Calculations on electrons in the conduction band of Sn2K2S5 (No. 15) with HSE06 + SOC yield a thermoelectric power at 900 K and a carrier density of 1e+18 cm⁻³ of -654 uV/K, a thermoelectric power at 900 K and a carrier density of 1e+19 cm⁻³ of -457 uV/K, a thermoelectric power at 900 K and a carrier density of 1e+20 cm⁻³ of -266 uV/K and a thermoelectric power at 900 K and a carrier density of 1e+21 cm⁻³ of -93 uV/K.

Calculations on holes in the valence band of TiZrPb2O6 (No. 99) with r²SCAN + SOC yield a thermoelectric power at 900 K and a carrier density of 1e+18 cm⁻³ of 648 uV/K, a thermoelectric power at 900 K and a carrier density of 1e+19 cm⁻³ of 450 uV/K, a thermoelectric power at 900 K and a carrier density of 1e+20 cm⁻³ of 258 uV/K and a thermoelectric power at 900 K and a carrier density of 1e+21 cm⁻³ of 107 uV/K.

Calculations on electrons in the conduction band of AgPN2 (No. 122) with HSE06 + SOC yield a thermoelectric power at 900 K and a carrier density of 1e+18 cm⁻³ of -548 uV/K, a thermoelectric power at 900 K and a carrier density of 1e+19 cm⁻³ of -352 uV/K and a thermoelectric power at 900 K and a carrier density of 1e+20 cm⁻³ of -169 uV/K.

With r²SCAN + SOC, we obtain for holes in BeP2 (C2/c) (remark: The undoped crystal's own electrons and holes change the coefficient by 10 μV/K or more up to 10¹⁸ per cm³ at 900 K, and the second set's often at heavier doping and lower temperature too. Those values hang on the gap, and on giving electrons and holes the same relaxation time. r2SCAN usually makes a gap too narrow. HSE06 gives these bands a gap of 1.53 eV) a thermoelectric power at 900 K and a carrier density of 1e+18 cm⁻³ of 592 uV/K, a thermoelectric power at 900 K and a carrier density of 1e+19 cm⁻³ of 459 uV/K, a thermoelectric power at 900 K and a carrier density of 1e+20 cm⁻³ of 269 uV/K and a thermoelectric power at 900 K and a carrier density of 1e+21 cm⁻³ of 112 uV/K.

Calculations on electrons in wolframite-type ScTaO4 (P2/c) with HSE06 + SOC yield a thermoelectric power at 900 K and a carrier density of 1e+18 cm⁻³ of -853 uV/K, a thermoelectric power at 900 K and a carrier density of 1e+19 cm⁻³ of -655 uV/K, a thermoelectric power at 900 K and a carrier density of 1e+20 cm⁻³ of -457 uV/K and a thermoelectric power at 900 K and a carrier density of 1e+21 cm⁻³ of -259 uV/K.

Calculations on holes in the valence band of shandite-type Pb2Pd3S2 with r²SCAN + SOC (remark: The undoped crystal's own electrons and holes change the coefficient by 10 μV/K or more up to 10²¹ per cm³ at 300 K, up to 10²¹ at 600 K and up to 10²¹ at 900 K, and the second set's often at heavier doping and lower temperature too. Those values, of which some even have their sign reversed, hang on the overlap, and on giving electrons and holes the same relaxation time. r2SCAN can close a real gap) yield a thermoelectric power at 900 K and a carrier density of 1e+18 cm⁻³ of -38 uV/K, a thermoelectric power at 900 K and a carrier density of 1e+19 cm⁻³ of -38 uV/K, a thermoelectric power at 900 K and a carrier density of 1e+20 cm⁻³ of -35 uV/K and a thermoelectric power at 900 K and a carrier density of 1e+21 cm⁻³ of -4 uV/K.

With r²SCAN + SOC, we obtain for holes in the valence band of RbGeIO6 (No. 149) (remark: The holes are so heavy that they may hop rather than move in bands, which the calculation assumes) a thermoelectric power at 900 K and a carrier density of 1e+18 cm⁻³ of 918 uV/K, a thermoelectric power at 900 K and a carrier density of 1e+19 cm⁻³ of 720 uV/K, a thermoelectric power at 900 K and a carrier density of 1e+20 cm⁻³ of 522 uV/K and a thermoelectric power at 900 K and a carrier density of 1e+21 cm⁻³ of 323 uV/K.

Calculations on holes in the valence band of In2AuCuSe4 (No. 121) with r²SCAN + SOC (remark: The undoped crystal's own electrons and holes change the coefficient by 10 μV/K or more up to 10¹⁹ per cm³ at 300 K, up to 10²⁰ at 600 K and up to 10²⁰ at 900 K, and the second set's often at heavier doping and lower temperature too. Those values, of which some even have their sign reversed, hang on the gap, and on giving electrons and holes the same relaxation time. r2SCAN usually makes a gap too narrow. HSE06 gives these bands a gap of 0.22 eV) yield a thermoelectric power at 900 K and a carrier density of 1e+18 cm⁻³ of -24 uV/K, a thermoelectric power at 900 K and a carrier density of 1e+19 cm⁻³ of -2 uV/K, a thermoelectric power at 900 K and a carrier density of 1e+20 cm⁻³ of 161 uV/K and a thermoelectric power at 900 K and a carrier density of 1e+21 cm⁻³ of 142 uV/K.